First-principles data

| crystal | symmetry | system | method | result |
|---|---|---|---|---|
| monoclinic ZrTiHf2N4 | P2/m, No. 10 | fixed Hf2TiNbN4 cell | DFT-r2SCAN | electron-phonon resistivity at 300 K 19 μΩ·cm |
| rhombohedral SnMg2GeSe6 | R3, No. 146 | - | DFT-PBEsol | volume 23 Å³ per atom |